AlCoRuTa (P4mm), Au<sub>Ru</sub> center, 1 out of 8; r2SCAN+rVV10; substitution energy: 1.70 eV
sylvanite (AgAuTe<sub>4</sub>), Pb<sub>Ag</sub> center, 1 out of 4; LDA (remark: doubtful: it includes the strain energy of another functional's geometry); substitution energy: -0.08 eV